Computed values

| Compound | Symmetry | Case | Functional | Remark | Result |
|---|---|---|---|---|---|
| tetragonal scheelite bismuth vanadate | - | vanadium-on-Bi antisite | DD-RSH-CAM | - | (2+/1+) level relative to the valence band maximum 0.18 eV |
| Ba₂Sn₃O₈ | C2/m, monoclinic | Ba-on-Sn antisite (Ba_Sn), Wyckoff site 4h, x = 0, y = 0.26, z = 0.5 | r2SCAN with HSE06 band edges | further charges may be stable | (1-/2-) level relative to the valence band maximum 1.84 eV; (1-/2-) level's depth below the conduction band minimum 2.02 eV |
| Cu₂HfTe₃ | C2/m, monoclinic | H interstitial defect (Hᵢ) | hybrid DFT (HSE06) | - | (0/1-) level relative to the valence band maximum 0.02 eV; (0/1-) level's depth below the conduction band minimum 0.53 eV |
| B-niobium pentoxide | C2/c, monoclinic | substitutional Mo on the Nb site (Mo_Nb) | r2SCAN with HSE06 band edges | further charges may be stable | (0/2-) level relative to the valence band maximum 3.52 eV; (0/2-) level's depth below the conduction band minimum 0.55 eV |
| SrMgSbF | P4/nmm | Sb on F's site | DD-RSH-CAM | further charges may be stable | (2+/0) level relative to the valence band maximum 0.79 eV; (2+/0) level's depth below the conduction band minimum 1.18 eV; (0/1-) level relative to the valence band maximum 1.73 eV; (0/1-) level's depth below the conduction band minimum 0.24 eV |
| MgCN2 | P63/mmc | Mg vacancy | hybrid DFT (HSE06) | further charges may be stable | (0/1-) level relative to the valence band maximum 0.49 eV; (0/1-) level's depth below the conduction band minimum 4.48 eV |
| BaBi₂O₄ | C2/m, monoclinic | substitutional La on the Ba site (La_Ba) | r2SCAN+rVV10 with HSE06 band edges | further charges may be stable | (1+/0) level relative to the valence band maximum 3.69 eV; (1+/0) level's depth below the conduction band minimum 0.02 eV |
| orthorhombic zinc monoarsenide | - | H interstitial defect (Hᵢ) | hybrid DFT (HSE06) | - | (1+/1-) level relative to the valence band maximum 0.63 eV; (1+/1-) level's depth below the conduction band minimum 0.28 eV |
| 2H-tungsten disulfide | P6₃/mmc, hexagonal | substitutional Sb on the W site (Sb_W) | hybrid DFT (HSE06) | further charges may be stable | (0/1-) level relative to the valence band maximum 0.28 eV; (0/1-) level's depth below the conduction band minimum 1.27 eV |
| GeAt4O12 | P-1 | Ni on At's site, site 2i at 0.01 0.72 0.33 | r2SCAN with HSE06 band edges | - | (1+/0) level relative to the valence band maximum 0.89 eV |
| ternary skutterudite Ge3Ir2S3 | R-3 | Ge vacancy, site 18f at 0.02 0.18 0.34 | DD-RSH-CAM | - | (0/1-) level relative to the valence band maximum 0.17 eV; (0/1-) level's depth below the conduction band minimum 1.26 eV; (1-/2-) level relative to the valence band maximum 0.50 eV; (1-/2-) level's depth below the conduction band minimum 0.93 eV; (2-/3-) level relative to the valence band maximum 1.29 eV; (2-/3-) level's depth below the conduction band minimum 0.14 eV |
| BaMg₃TiN₄ | Cm, monoclinic | Mg-site vacancy (V_Mg), crystallographic site 2a located at 0.37, 0, 0.19 | r2SCAN with HSE06 band edges | further charges may be stable | (4+/2+) level relative to the valence band maximum 0.77 eV; (4+/2+) level's depth below the conduction band minimum 2.56 eV; (2+/1-) level relative to the valence band maximum 0.88 eV; (2+/1-) level's depth below the conduction band minimum 2.45 eV |
| magnesium germanium nitride | I4̄2d, tetragonal | substitutional Ni on the Mg site (Ni_Mg) | r2SCAN with HSE06 band edges | - | (2+/1+) level relative to the valence band maximum 0.06 eV |
| Bi2GeSe4 | R-3m | Bi vacancy | hybrid DFT (HSE06) | further charges may be stable | (3+/3-) level relative to the valence band maximum 0.13 eV; (3+/3-) level's depth below the conduction band minimum 0.72 eV |
| lithium orthoniobate | P2/c, monoclinic | Nb-on-Li antisite (Nb_Li), 2e (0, 0.09, 0.25) | r2SCAN with HSE06 band edges | further charges may be stable | (0/1-) level relative to the valence band maximum 4.47 eV; (0/1-) level's depth below the conduction band minimum 1.01 eV; (1-/2-) level relative to the valence band maximum 5.00 eV; (1-/2-) level's depth below the conduction band minimum 0.48 eV |
| Mg₆CdZnO₈ | P4/mmm, tetragonal | substitutional vanadium on the Mg site, site multiplicity 1, Wyckoff letter b, coordinates 0, 0, 0.5 | r2SCAN with HSE06 band edges | - | (2+/1+) level relative to the valence band maximum 0.58 eV; (2+/1+) level's depth below the conduction band minimum 2.38 eV; (1+/0) level relative to the valence band maximum 1.88 eV; (1+/0) level's depth below the conduction band minimum 1.08 eV |
| Sc₂GeSe₄ | Fd3̄m, cubic | interstitial Se (Seᵢ) | hybrid DFT (HSE06) | further charges may be stable | (0/2-) level relative to the valence band maximum 0.59 eV; (0/2-) level's depth below the conduction band minimum 0.66 eV |
| MgGa₂SnAs₄ | I4̄2m, tetragonal | H interstitial defect (Hᵢ) | hybrid DFT (HSE06) | - | (1+/1-) level relative to the valence band maximum 0.97 eV; (1+/1-) level's depth below the conduction band minimum 0.20 eV |
| ordered GaSb₀.₇₅As₀.₂₅ | I4̄2m, tetragonal | interstitial Sb (Sbᵢ) | hybrid DFT (HSE06) | - | (1+/1-) level relative to the valence band maximum 0.54 eV; (1+/1-) level's depth below the conduction band minimum 0.33 eV |
| CuCdAlTe₃ | Cm, monoclinic | substitutional Si on the Al site (Si_Al) | hybrid DFT (HSE06) | - | (1+/0) level relative to the valence band maximum 0.96 eV; (1+/0) level's depth below the conduction band minimum 0.55 eV; (0/1-) level relative to the valence band maximum 0.98 eV; (0/1-) level's depth below the conduction band minimum 0.53 eV |
| LiCa₂C₃H | P4/mbm, tetragonal | C-site vacancy (V_C), 2d site at (0, 0.5, 0) | DD-RSH-CAM | - | (1-/2-) level relative to the valence band maximum 2.02 eV; (1-/2-) level's depth below the conduction band minimum 0.31 eV |
| In3AlSb4 | P-43m | In vacancy | hybrid DFT (HSE06) | - | (3+/1+) level relative to the valence band maximum 0.08 eV; (3+/1+) level's depth below the conduction band minimum 0.75 eV; (1+/2-) level relative to the valence band maximum 0.48 eV; (1+/2-) level's depth below the conduction band minimum 0.36 eV; (2-/3-) level relative to the valence band maximum 0.56 eV; (2-/3-) level's depth below the conduction band minimum 0.28 eV |
| cuspidine (Ca₄Si₂O₇F₂) | - | O-on-F antisite (O_F), 4e (0.43, 0.51, 0.6) | r2SCAN with HSE06 band edges | - | (1+/0) level relative to the valence band maximum 1.02 eV; (1+/0) level's depth below the conduction band minimum 5.44 eV; (0/1-) level relative to the valence band maximum 1.71 eV; (0/1-) level's depth below the conduction band minimum 4.74 eV |
| Ba₂CaUO₆ | C2/m, monoclinic | U-site vacancy (V_U) | r2SCAN with HSE06 band edges | further charges may be stable | (4+/3+) level relative to the valence band maximum 0.40 eV |